{"formula": "α-quartz SiO2", "sg": "P3221", "case": "Al on Si's site next to F on O's site, charge -1, spin 1/2, about C1 symmetry, nucleus: O with 1 Si at 1.58 Å and 1 Al at 1.73 Å, 3.31 Å from the atom with the most spin", "xc": "PBEsol on HSE06 geometries", "remark": "this charge is never the stable one", "isotropic hyperfine parameter a for ¹⁷O [MHz]": -46.3, "oxygen-17 anisotropic hyperfine constant b, defined by A∥ = a + 2b [MHz]": -2.81, "¹⁷O quadrupole coupling constant [MHz]": -3.85, "site spin magnetisation (Voronoi-cell integration) [electrons]": 0.042}
{"formula": "monoclinic hafnium oxide", "case": "Mo dopant on a Hf site, charge -2, spin 1, about C1 symmetry, nucleus: O with 3 Hf at 2.08 to 2.23 Å and 1 Mo at 2.29 Å, 2.29 Å from the atom with the most spin", "xc": "DD-PBE0 on HSE06 geometries", "remark": "this charge is never the stable one", "isotropic hyperfine parameter a for ¹⁷O [MHz]": -5.49, "oxygen-17 anisotropic hyperfine constant b, defined by A∥ = a + 2b [MHz]": -2.13, "¹⁷O quadrupole coupling constant [MHz]": -1.51, "site spin magnetisation (Voronoi-cell integration) [electrons]": 0.024}